DFT results

double perovskite Sm2NiMnO6; r2SCAN+U; shear modulus G: 87.4 GPa; Young's modulus: 227 GPa; Poisson's ratio (μ): 0.30; crystal density: 7.55 g/cc; modulus of hydrostatic compression: 185 GPa; Ranganathan–Ostoja-Starzewski anisotropy index: 0.28
La2MgAg [P4/mmm]; r2SCAN meta-GGA; incompressibility: 43 GPa